{"compound": "monoclinic Sr9Te2Se", "space_group": "C2/m, #12", "method": "MACE-MPA-0 (machine-learned potential)", "lowest zone-center optical phonon frequency (negative if imaginary) [cm-1]": 38.67}
{"compound": "tetragonal ordered Mg0.2Hg0.8O", "space_group": "I4/m, #87", "system": "constrained to the MgCd4O5 lattice", "method": "DFT (PBEsol)", "lowest zone-center optical phonon frequency (negative if imaginary) [cm-1]": 60.99}
{"compound": "Ca2PtAuP2", "space_group": "P-6m2", "system": "+4.5% biaxial strain in the (001) plane, other dimensions held", "method": "HSE06 hybrid DFT", "mean density of states in a window of roughly ±0.2 eV centred on E_F [states/eV per atom]": 0.162, "strain-induced change in total energy [meV atom⁻¹]": 43.80, "mean biaxial stress (tension positive) [GPa]": 6.902}
{"compound": "tetragonal MgCd2HgSe4", "space_group": "I-42m, #121", "system": "biaxial ε_∥ = +1.2%, (001) plane", "method": "OFR2", "mean atomic volume [A^3/atom]": 27.9}
{"compound": "orthorhombic LaLuAg2Cu2Zn6", "space_group": "Imm2, #44", "method": "PBEsol+D3(BJ)", "remark": "doubtful: it includes the strain energy of another functional's geometry", "formation enthalpy [eV/atom]": -0.22}
{"compound": "Ta2TiNi6Al3", "space_group": "Immm", "method": "MACE-MPA-0 (machine-learned potential)", "polycrystalline shear wave velocity [km s⁻¹]": 2.332, "Debye temperature Θ_D from the average sound velocity [K]": 332.3}
{"compound": "TiPt", "space_group": "Cmcm", "method": "DFT (PBEsol)", "mean density of states in a window of roughly ±0.2 eV centred on E_F [states/eV per atom]": 0.886, "average v_F [10⁵ m/s]": 2.644, "orientationally averaged unscreened plasma frequency [eV]": 3.673, "mean ρ_0 × λ over crystal directions [10⁻¹⁶ Ω m²]": 12.43}
{"compound": "rhombohedral V3Mo2", "space_group": "R-3m, #166", "method": "r2SCAN+SOC", "mean density of states in a window of roughly ±0.2 eV centred on E_F [states/eV per atom]": 0.823}